formula, system, functional, remark, result
"substrate-free ZrO2 film with a thickness of 5 cation layers, cut parallel to the (111) plane of the polar Pca21 crystal", "polar axis c, 1×2 cell, with 1 × (F⁻ added on the positive face and O replaced by F on the negative face) per 92 Å² cell", r2SCAN+rVV10, not checked against measurements, "mean bond length of F bound to 1 cation (at the polarization's positive face) 1.93 Å; mean Bader charge of F bound to 1 cation (at the polarization's positive face) -0.72 e; average bond length of 2-fold coordinated O at the positive polar surface 2.02 angstrom; avg. Bader charge of O (CN = 2, +P surface) -1.28 e; average bond length of 3-fold coordinated O at the positive polar surface 2.17 angstrom; avg. Bader charge of O (CN = 3, +P surface) -1.34 e"
"substrate-free Hf0.5Zr0.5O2 film with a thickness of 5 cation layers, cut parallel to the (111) plane of the polar Pca21 crystal", "polar axis c, Hf and Zr in alternate planes, with 1 HF taken up on each face per 45 Å² cell", r2SCAN+rVV10, not checked against measurements, mean bond length of F bound to 1 cation (at the polarization's negative face) 1.96 Å; mean Bader charge of F bound to 1 cation (at the polarization's negative face) -0.72 e; average M–O_2c bond length on the negative polar face 1.99 angstrom; mean Bader charge qB of oxygen with 2 cation neighbours at the negatively polarised face -1.25 e; average M–O_3c bond length on the negative polar face 2.13 angstrom; mean Bader charge qB of oxygen with 3 cation neighbours at the negatively polarised face -1.32 e
self-supporting (101)-cut sheet of tetragonal anatase (I41/amd) TiO2 made up of 4 layers of cations, "2×1 cell, with 2 × (O replaced by 2 F) on each face per 39 Å² cell", r2SCAN+rVV10, not checked against measurements, average bond length of surface F bonded to 1 cation 1.74 angstrom; average Bader charge q(F) at surface sites with 1 nearest-neighbour cation -0.56 e; mean cation–F bond length for 2-coordinate F at the surface 1.99 angstrom; avg. Bader charge of surface F (CN = 2) -0.70 e; mean cation–O bond length for 3-coordinate O at the surface 1.95 angstrom; avg. Bader charge of surface O (CN = 3) -1.17 e
"m-HfO2 (-111) slab in vacuum (P21/c, 5 cation layers)", with 2 × (O replaced by 2 F) on each face per 44 Å² cell, r2SCAN+rVV10, not checked against measurements, average bond length of surface F bonded to 1 cation 1.92 angstrom; average Bader charge q(F) at surface sites with 1 nearest-neighbour cation -0.71 e; mean cation–F bond length for 2-coordinate F at the surface 2.15 angstrom; avg. Bader charge of surface F (CN = 2) -0.74 e; mean cation–F bond length for 3-coordinate F at the surface 2.21 angstrom; avg. Bader charge of surface F (CN = 3) -0.78 e
freestanding rutile-type SnO2 (P42/mnm) nanosheet with (100) faces and a thickness of 6 cation layers, "2×1 cell, with 1 × (O replaced by 2 F) on each face per 30 Å² cell", r2SCAN+rVV10, not checked against measurements, average bond length of surface F bonded to 1 cation 1.92 angstrom; average Bader charge q(F) at surface sites with 1 nearest-neighbour cation -0.71 e; mean cation–F bond length for 2-coordinate F at the surface 2.10 angstrom; avg. Bader charge of surface F (CN = 2) -0.73 e; mean cation–O bond length for 2-coordinate O at the surface 1.98 angstrom; avg. Bader charge of surface O (CN = 2) -1.13 e
"β-Ga2O3 film (C2/m phase, (100) orientation, free-standing, 6 cation layers)", "indexed on a 12.2 × 3.0 × 5.8 Å cell, 2×1 cell, with 4 HF taken up on each face per 35 Å² cell", r2SCAN+rVV10, not checked against measurements, average bond length of surface F bonded to 1 cation 1.90 angstrom; average Bader charge q(F) at surface sites with 1 nearest-neighbour cation -0.76 e; mean cation–F bond length for 2-coordinate F at the surface 2.04 angstrom; avg. Bader charge of surface F (CN = 2) -0.78 e; Bader charge averaged over surface FH species that bind no cation -0.02 e; mean cation–O bond length for 3-coordinate O at the surface 1.90 angstrom
"unsupported w-AlN(11-20) film (P6_3mc, 10 cation layers)", with 1 HF taken up on each face per 27 Å² cell, r2SCAN+rVV10, not checked against measurements, average bond length of surface F bonded to 1 cation 1.68 angstrom; average Bader charge q(F) at surface sites with 1 nearest-neighbour cation -0.87 e; mean cation–N bond length for 3-coordinate N at the surface 1.80 angstrom; avg. Bader charge of surface N (CN = 3) -2.31 e; average metal–NH bond length of surface μ_3-NH 1.89 angstrom; average Bader charge on surface NH groups coordinated to 3 metal atoms -1.61 e
unsupported 8-cation-layer slab model of the (110) surface of cubic fluorite CeO2 (Fm-3m), with 2 HF taken up on each face per 42 Å² cell, r2SCAN+rVV10, not checked against measurements; sensitive to the arrangement of H, mean bond length of F bound to 1 cation (at the face with the lower vacuum level) 2.17 Å; mean Bader charge of F bound to 1 cation (at the face with the lower vacuum level) -0.73 e; mean bond length of fluorine with 3 cation neighbours on the face of lower vacuum level E_vac 2.47 angstrom; Bader charge averaged over F sites bound to 3 cations on the face of lower vacuum level -0.77 e; mean bond length of oxygen with 3 cation neighbours on the face of lower vacuum level E_vac 2.27 angstrom; Bader charge averaged over O sites bound to 3 cations on the face of lower vacuum level -1.13 e